Simulation summary

Zr₂TiC₃ (I4/mmm), V_Zr⁰ defect, 30-atom host supercell, chemical potentials taken from the elemental phases; DFT (PBEsol); formation energy: 9.33 eV
ordered Sc₀.₁₂₅In₀.₁₂₅Al₀.₇₅N (P3m1), Sc_In⁰ defect, 64-atom host supercell, chemical potentials taken from the elemental phases; SevenNet-l3i5 (machine-learned potential); formation energy: -4.01 eV
ordered W₀.₅Mo₂.₅Ir₂Pt (Pmm2), Pt_Mo⁰ defect (site 3 of 5), 48-atom host supercell, chemical potentials taken from the elemental phases; r2SCAN meta-GGA; formation energy: 0.13 eV
In₃Ga₄AsSb₆ (Cm), In_Sb⁰ defect (site 1 of 6), 42-atom host supercell, chemical potentials taken from the elemental phases; SevenNet-l3i5 (machine-learned potential); formation energy: 0.77 eV
Mo₂CrPtN (P4/mmm), V_Cr⁰ defect, 30-atom host supercell, chemical potentials taken from the elemental phases; SOGGA11 (remark: doubtful: it includes the strain energy of another functional's geometry); formation energy: 1.54 eV
ordered PtSe₁.₂Te₀.₈ (P-1), Pt_Te⁰ defect (site 1 of 2), 30-atom host supercell, chemical potentials taken from the elemental phases; DFT-LDA (remark: doubtful: it includes the strain energy of another functional's geometry); formation energy: 1.70 eV
HfCuAl₅ (P4/mmm), Bᵢ⁰ defect, 28-atom host supercell, chemical potentials taken from the elemental phases; r2SCAN+SOC; formation energy: 1.18 eV
ordered In₀.₅Ga₀.₁₂₅Al₀.₃₇₅P (Cm), V_In⁰ defect (site 3 of 3), 32-atom host supercell, chemical potentials taken from the elemental phases; r2SCAN meta-GGA; formation energy: 3.79 eV
Ca₃Ni₆Cu₂Al (C2/m), V_Ca⁰ defect (16-fold site), 36-atom host supercell, chemical potentials taken from the elemental phases; HSE06 hybrid DFT (remark: doubtful: it includes the strain energy of another functional's geometry); formation energy: 1.90 eV
LaNiBi (F-43m), neutral Ni interstitial, 24-atom cell, from the pure elements; SCAN (remark: doubtful: it includes the strain energy of another functional's geometry); formation energy: 1.81 eV
ordered Cd₀.₅Hg₀.₅S₀.₅Se₀.₅ (P3m1), V_Se⁰ defect (site 2 of 3), 36-atom host supercell, chemical potentials taken from the elemental phases; r2SCAN meta-GGA; formation energy: 1.71 eV
MgLaZn2In (I-4m2), neutral Mg-on-Zn antisite, 25-atom cell, from the pure elements; PET-MAD-S 1.6 (machine-learned potential); formation energy: 0.72 eV
Sr3VN3 (Cmcm), neutral Sr vacancy (site 2 of 2), 28-atom cell, from the pure elements; r2SCAN+rVV10; formation energy: 3.68 eV
Ca₂Mg₅Y (I4/mmm), Caᵢ⁰ defect, 32-atom host supercell, chemical potentials taken from the elemental phases; MACE-MPA-0 (machine-learned potential); formation energy: 1.50 eV
PdAg₅Sn₂ (P3m1), Snᵢ⁰ defect, 32-atom host supercell, chemical potentials taken from the elemental phases; DFT (PBEsol) (remark: doubtful: the cell, or its vacuum, may be too small for this result); formation energy: 1.86 eV
TiNiZnIn (F-43m), V_Zn⁰ defect, 32-atom host supercell, chemical potentials taken from the elemental phases; DFT (PBEsol); formation energy: -0.26 eV
TaW5Mo2 (I4/mmm), neutral Mo-on-Ta antisite, 32-atom cell, from the pure elements; r2SCAN+SOC; formation energy: 0.37 eV
Ta5Nb2MoC8 (C2/m), neutral B interstitial, 32-atom cell, from the pure elements; DFT (PBEsol); formation energy: 2.74 eV
Ga6NAs4Sb (Cm), neutral Ga vacancy (site 3 of 6), 36-atom cell, from the pure elements; DFT-LDA (remark: doubtful: it includes the strain energy of another functional's geometry); formation energy: 1.63 eV
Pt₂PdGe (Fmmm), V_Pt⁰ defect (13-fold site), 32-atom host supercell, chemical potentials taken from the elemental phases; r2SCAN+SOC; formation energy: 0.72 eV
YSc₄Ir₅ (P4/mmm), Y_Sc⁰ defect (8-fold site), 40-atom host supercell, chemical potentials taken from the elemental phases; HSE06 hybrid DFT (remark: doubtful: it includes the strain energy of another functional's geometry); formation energy: 0.90 eV
ordered ZnS₀.₅Te₀.₅ (R3m), V_Te⁰ defect (site 2 of 2), 32-atom host supercell, chemical potentials taken from the elemental phases; DFT (PBEsol); formation energy: 2.60 eV
Ti₆Bi₂N (P-3m1), Oᵢ⁰ defect, 27-atom host supercell, chemical potentials taken from the elemental phases; MS-B86bl (remark: doubtful: it includes the strain energy of another functional's geometry); formation energy: -3.52 eV
Ba2AuZn3 (Fmmm), neutral Au vacancy, 36-atom cell, from the pure elements; r2SCAN+SOC (remark: doubtful: it includes the strain energy of another functional's geometry); formation energy: 1.77 eV